Computed values

CuGaBr$_4$ (#12) by SevenNet-l3i5+D3(BJ) (machine-learned potential) => E$_{form}$ -0.7 eV/atom
Mn$_3$SSe$_2$ (#12), (010) plane strained biaxially by +3% by LAK => maximum local spin moment 4.335 μ_B
MnP-type NiSi (Pnma), -1.5% biaxial strain in the (001) plane, other dimensions held by LDA => density of states N(E) averaged over approximately E$_F$ ± 0.2 eV 0.251 states/eV per atom
cubic K$_2$SnBr$_6$ by PBEsol => mean atomic volume 32 Å^3/atom